{"formula": "antipolar orthorhombic (Pbca) HfO2 with Sc on 6.25% of the cation sites and compensating vacancies on 1.56% of the O sites", "case": "clamped to the polar phase's (001) plane at 0% biaxial strain, in its own lowest orientation, one quasi-random Hf30Sc2O63 cell", "xc": "HSE06 on r2SCAN+rVV10 geometries", "remark": "not checked against measurements", "computed Eg (counting any defect levels) [eV]": 5.12}
{"formula": "hydrogen interstitial defect in amorphous In-Ga-Zn oxide of metal composition In:Ga:Zn = 1:1:2", "case": "162-atom sample no. 6", "xc": "HISS + transition-state theory with r2SCAN prefactors", "remark": "a learned potential made the glass; the activation energy is too high, to judge by measurements", "log10 diffusion coefficient (cm²/s) of the defect with charge +1 at T = 100 °C": -17.0, "log10 diffusion coefficient (cm²/s) of the defect with charge +1 at T = 200 °C": -13.7, "log10 diffusion coefficient (cm²/s) of the defect with charge +1 at T = 300 °C": -11.6, "log10 diffusion coefficient (cm²/s) of the defect with charge +1 at T = 400 °C": -10.2}